amorphous mixed oxide of indium, gallium and zinc in the atomic proportions 1:2:1, O atom (bonded to 1 In and 2 Ga; to 1 In, 2 Ga and 1 Zn without the defect; 2.64 Å from the defect) at an O vacancy (charge +2; the missing O was bonded to 2 In, 1 Ga and 1 Zn; nearest metals In at 2.3 Å, In at 2.5 Å, Ga at 2.5 Å, Zn at 2.5 Å and In at 3.3 Å); r2SCAN (remark: such values missed their lab check; a learned potential made the glass); quadrupole coupling C_Q of ¹⁷O: 4.30 MHz; field-gradient asymmetry η: 0.56
amorphous mixed oxide of indium, gallium and zinc in the atomic proportions 3:2:1, O atom (bonded to 1 In and 2 Ga; 3.73 Å from the defect) at an O vacancy holding one H (charge -1; as H on metal; the missing O was bonded to 1 In, 1 Ga and 1 Zn; nearest metals In at 1.9 Å, Ga at 2.0 Å, Zn at 2.4 Å, In at 2.5 Å and Ga at 3.0 Å); LAK on r2SCAN geometries (remark: such values missed their lab check; a learned potential made the glass; it may ionize in a larger cell; metals trap two of the electrons, and in HSE06 such forms are almost never as stable as charge +1; includes a lasting rearrangement of the glass); quadrupole coupling C_Q of ¹⁷O: 4.72 MHz
amorphous InGaZnO4 of low density (5.24 g/cm³), O atom (bonded to 2 Ga and 1 Zn; 3.43 Å from the defect) at an O vacancy (charge +2; the missing O was bonded to 1 In and 2 Ga; nearest metals Ga at 2.0 Å, In at 2.6 Å, Zn at 2.8 Å, Ga at 2.8 Å and Ga at 3.2 Å); HSE06 on r2SCAN geometries (remark: such values missed their lab check; a learned potential made the glass; includes a lasting rearrangement of the glass); quadrupole coupling C_Q of ¹⁷O: 5.08 MHz
amorphous In-Ga oxide (In:Ga = 1:5), O atom (bonded to 1 In and 2 Ga; 3.54 Å from the defect) at interstitial H (charge -1; as a hydroxyl; nearest metals Ga at 2.5 Å, Ga at 2.6 Å, Ga at 2.8 Å, Ga at 3.0 Å and Ga at 3.2 Å); HSE06 on r2SCAN geometries (remark: such values missed their lab check; a learned potential made the glass; metals trap two of the electrons, and in HSE06 such forms are almost never as stable as charge +1; includes a lasting rearrangement of the glass); quadrupole coupling C_Q of ¹⁷O: 6.22 MHz
amorphous gallium-zinc oxide (2:1 Ga:Zn), O atom (bonded to 2 Ga and 1 Zn; 2.83 Å from the defect) at an O vacancy holding one H (charge +1; as H on metal; the missing O was bonded to 2 Ga and 1 Zn; nearest metals Ga at 1.6 Å, Zn at 2.4 Å, Ga at 2.4 Å, Ga at 3.1 Å and Ga at 3.1 Å); r2SCAN (remark: such values missed their lab check; a learned potential made the glass); quadrupole coupling C_Q of ¹⁷O: 5.89 MHz; field-gradient asymmetry η: 0.36
amorphous In-Ga oxide (In:Ga = 1:2), O atom (bonded to 1 In and 2 Ga; 2.91 Å from the defect) at an O vacancy with one H 3.4 Å away (charge +1; as H on metal; the missing O was bonded to 1 In and 3 Ga; the metals nearest to the vacant site are Ga at 1.8 Å, Ga at 2.0 Å, Ga at 2.2 Å, In at 2.7 Å and Ga at 3.3 Å); r2SCAN (remark: such values missed their lab check; a learned potential made the glass); quadrupole coupling C_Q of ¹⁷O: 6.26 MHz; field-gradient asymmetry η: 0.25
amorphous mixed oxide of indium, gallium and zinc in the atomic proportions 4:1:1, O atom (neighbours Zn at 1.91 Å (which has 4 O), In at 2.06 Å (5 O), In at 2.19 Å (4 O); 3.68 Å from the defect) at an O vacancy holding one H (charge -1; as H on metal; the missing O was bonded to 3 In and 1 Zn; nearest metals In at 1.9 Å, Zn at 2.2 Å, In at 2.3 Å, In at 2.5 Å and Ga at 3.2 Å); HSE06 on r2SCAN geometries (remark: such values missed their lab check; a learned potential made the glass; it may ionize in a larger cell; metals trap two of the electrons, and in HSE06 such forms are almost never as stable as charge +1); quadrupole coupling C_Q of ¹⁷O: 4.78 MHz; field-gradient asymmetry η: 0.54
amorphous mixed oxide of indium, gallium and zinc in the atomic proportions 2:3:1, O atom (bonded to 2 In, 1 Ga and 1 Zn; 3.00 Å from the defect) at interstitial H (charge -1; as a hydroxyl; nearest metals Zn at 2.3 Å, Zn at 2.4 Å, In at 2.6 Å, Ga at 2.6 Å and Ga at 2.7 Å); LAK on r2SCAN geometries (remark: such values missed their lab check; a learned potential made the glass; metals trap two of the electrons, and in HSE06 such forms are almost never as stable as charge +1; includes a lasting rearrangement of the glass); quadrupole coupling C_Q of ¹⁷O: -2.09 MHz
amorphous gallium-zinc oxide (5:1 Ga:Zn), O atom (bonded to 2 Ga and 1 Zn at 1.81 to 1.99 Å), pristine, quenched model 6; r2SCAN with semicore states (remark: such values missed their lab check; a learned potential made the glass; the sign means little, as η is near 1); quadrupole coupling C_Q of ¹⁷O: -4.74 MHz
amorphous indium-zinc oxide (1:1 In:Zn), O atom (bonded to 2 In and 2 Zn; 3.72 Å from the defect) at an O vacancy with one H 4.1 Å away (charge -1; as H on metal; the missing O was bonded to 2 In and 2 Zn; the metals nearest to the vacant site are Zn at 1.6 Å, In at 1.8 Å, In at 2.5 Å, In at 3.1 Å and Zn at 3.3 Å); r2SCAN (remark: such values missed their lab check; a learned potential made the glass; metals trap two of the electrons, and in HSE06 such forms are almost never as stable as charge +1); quadrupole coupling C_Q of ¹⁷O: 2.86 MHz; field-gradient asymmetry η: 0.20
amorphous In-Ga-Zn oxide (In:Ga:Zn = 1:4:1), O atom (bonded to 1 In and 3 Ga; 2.77 Å from the defect) at an O vacancy holding two H (charge +2; as one H on metal and a hydroxyl; the missing O was bonded to 3 Ga and 1 Zn; nearest metals Ga at 1.8 Å, Ga at 2.0 Å, Ga at 2.4 Å, Zn at 2.7 Å and Ga at 3.5 Å); r2SCAN (remark: such values missed their lab check; a learned potential made the glass); quadrupole coupling C_Q of ¹⁷O: 3.72 MHz; field-gradient asymmetry η: 0.69
amorphous mixed oxide of indium, gallium and zinc in the atomic proportions 3:1:1, O atom (bonded to 4 In; 3.00 Å from the defect) at an O vacancy holding one H (charge -1; as H on metal; the missing O was bonded to 2 In, 1 Ga and 1 Zn; nearest metals Zn at 2.0 Å, Ga at 2.1 Å, In at 2.3 Å, In at 2.5 Å and In at 3.2 Å); LAK on r2SCAN geometries (remark: such values missed their lab check; a learned potential made the glass; it may ionize in a larger cell; metals trap two of the electrons, and in HSE06 such forms are almost never as stable as charge +1); quadrupole coupling C_Q of ¹⁷O: 2.54 MHz
amorphous indium-gallium oxide (1:1 In:Ga), O atom (bonded to 2 In and 1 Ga; 2.61 Å from the defect) at interstitial H (charge +1; as a hydroxyl; nearest metals Ga at 2.4 Å, In at 2.6 Å, In at 2.6 Å, In at 2.7 Å and In at 2.9 Å); HSE06 on r2SCAN geometries (remark: such values missed their lab check; a learned potential made the glass); quadrupole coupling C_Q of ¹⁷O: 5.26 MHz
amorphous indium-zinc oxide (5:1 In:Zn), O atom (bonded to 3 In; 3.74 Å from the defect) at interstitial H (charge +1; as a hydroxyl; nearest metals Zn at 2.4 Å, In at 2.7 Å, In at 2.8 Å, In at 3.0 Å and In at 3.5 Å); LAK on r2SCAN geometries (remark: such values missed their lab check; a learned potential made the glass); quadrupole coupling C_Q of ¹⁷O: 4.98 MHz
amorphous In-Ga-Zn oxide (In:Ga:Zn = 10:1:1), O atom (of a hydroxyl; neighbours Zn at 1.99 Å (which has 5 O), In at 2.25 Å (6 O), In at 2.33 Å (5 O); H at 0.988 Å; 0.99 Å from the defect) at interstitial H (charge +1; as a hydroxyl; nearest metals Zn at 2.5 Å, In at 2.8 Å, In at 2.9 Å, In at 2.9 Å and In at 3.0 Å); HSE06 on r2SCAN geometries (remark: such values missed their lab check; a learned potential made the glass); quadrupole coupling C_Q of ¹⁷O: -6.02 MHz; field-gradient asymmetry η: 0.09
amorphous mixed oxide of indium, gallium and zinc in the atomic proportions 2:1:3, O atom (bonded to 3 In and 1 Zn; 2.90 Å from the defect) at interstitial H (charge -1; as a hydroxyl; nearest metals Zn at 2.4 Å, Ga at 2.4 Å, In at 2.6 Å, In at 2.8 Å and Zn at 3.0 Å); HSE06 on r2SCAN geometries (remark: such values missed their lab check; a learned potential made the glass; metals trap two of the electrons, and in HSE06 such forms are almost never as stable as charge +1); quadrupole coupling C_Q of ¹⁷O: 3.01 MHz
amorphous mixed oxide of indium, gallium and zinc in the atomic proportions 1:1:4, O atom (bonded to 1 In, 1 Ga and 2 Zn; 3.89 Å from the defect) at interstitial H (charge -1; as a hydroxyl; nearest metals Ga at 2.4 Å, Ga at 2.6 Å, Ga at 2.6 Å, Zn at 2.7 Å and Zn at 2.8 Å); LAK on r2SCAN geometries (remark: such values missed their lab check; a learned potential made the glass; it may ionize in a larger cell; metals trap two of the electrons, and in HSE06 such forms are almost never as stable as charge +1; includes a lasting rearrangement of the glass); quadrupole coupling C_Q of ¹⁷O: -1.48 MHz
amorphous gallium-zinc oxide (1:5 Ga:Zn), O atom (bonded to 1 Ga and 3 Zn at 1.85 to 2.23 Å), pristine, quenched model 4; r2SCAN with semicore states (remark: such values missed their lab check; a learned potential made the glass); quadrupole coupling C_Q of ¹⁷O: 3.90 MHz
amorphous gallium-zinc oxide (1:2 Ga:Zn), O atom (bonded to 3 Zn; to 1 Ga and 2 Zn without the defect; 2.56 Å from the defect) at an O vacancy (charge +2; the missing O was bonded to 1 Ga and 3 Zn; nearest metals Zn at 2.5 Å, Zn at 2.7 Å, Zn at 2.8 Å, Zn at 2.9 Å and Ga at 3.0 Å); r2SCAN (remark: such values missed their lab check; a learned potential made the glass; includes a lasting rearrangement of the glass); quadrupole coupling C_Q of ¹⁷O: 4.78 MHz; field-gradient asymmetry η: 0.18
amorphous indium-zinc oxide (1:2 In:Zn), O atom (bonded to 1 In and 3 Zn; 2.81 Å from the defect) at an O vacancy holding one H (charge +1; as H on metal; the missing O was bonded to 4 Zn; nearest metals Zn at 1.8 Å, Zn at 1.8 Å, Zn at 2.0 Å, Zn at 2.4 Å and Zn at 3.1 Å); LAK on r2SCAN geometries (remark: such values missed their lab check; a learned potential made the glass); quadrupole coupling C_Q of ¹⁷O: 2.75 MHz
amorphous mixed oxide of indium, gallium and zinc in the atomic proportions 1:3:6, O atom (bonded to 1 Ga and 3 Zn; 3.90 Å from the defect) at an O vacancy (charge 0; the missing O was bonded to 1 Ga and 3 Zn; nearest metals Ga at 1.4 Å, Zn at 1.7 Å, Zn at 1.8 Å, Zn at 2.5 Å and Zn at 3.5 Å); r2SCAN (remark: such values missed their lab check; a learned potential made the glass; the sign means little, as η is near 1); quadrupole coupling C_Q of ¹⁷O: -2.79 MHz; field-gradient asymmetry η: 0.93
amorphous indium-gallium oxide (2:1 In:Ga), O atom (bonded to 3 In and 1 Ga; 3.25 Å from the defect) at an O vacancy (charge 0; the missing O was bonded to 2 In and 1 Ga; nearest metals Ga at 1.5 Å, In at 1.9 Å, In at 2.4 Å, In at 3.2 Å and Ga at 3.3 Å); HSE06 on r2SCAN geometries (remark: such values missed their lab check; a learned potential made the glass; the sign means little, as η is near 1); quadrupole coupling C_Q of ¹⁷O: 2.88 MHz
Ga2O3 with an amorphous structure, O atom (bonded to 3 Ga; 3.64 Å from the defect) at interstitial H (charge +1; as a hydroxyl; nearest metals Ga at 2.4 Å, Ga at 2.4 Å, Ga at 2.8 Å, Ga at 3.0 Å and Ga at 3.3 Å); r2SCAN (remark: such values missed their lab check; a learned potential made the glass); quadrupole coupling C_Q of ¹⁷O: 6.76 MHz; field-gradient asymmetry η: 0.34
amorphous In-Zn oxide (In:Zn = 2:1), O atom (bonded to 3 In and 1 Zn; 3.51 Å from the defect) (the lower in coupling of 2 such) at an O vacancy holding one H (charge -1; as H on metal; the missing O was bonded to 3 In; nearest metals In at 1.8 Å, In at 2.1 Å, In at 2.7 Å, In at 3.5 Å and In at 3.6 Å); LAK on r2SCAN geometries (remark: such values missed their lab check; a learned potential made the glass; it may ionize in a larger cell; metals trap two of the electrons, and in HSE06 such forms are almost never as stable as charge +1); quadrupole coupling C_Q of ¹⁷O: 1.57 MHz